How well do first-principles methods describe Y2Se3 (Fddd)?

Density. Calculations give 4.74 g/cm³ with hybrid DFT (HSE06), 4.7 g/cm³ with DFT (PBE), 4.82 g/cm³ with r²SCAN+rVV10, 5.04 g/cm³ with HSE06+D3 and 4.73 g/cm³ with DFT (r2SCAN). In the lab it is 5.13 g/cm³.